Simulation summary

According to r²SCAN, interstitial C at the coincidence interface of CoAl(110) with Si-terminated 3C-SiC(111) (most stable interstitial site, one solute atom per 0.90 nm², matched at 8:11 surface cells, rotated by 12.4°, SiC strained by 3.1% and -3.3%) (remark: not checked against measurements; an idealized interface, with no sites tried inside the SiC; the host has moments that may be an artifact; may not be fully relaxed; the interface was relaxed in a higher electronic state) has a segregation energy from an interstitial site in bulk CoAl (negative if bound) of -2.40 eV.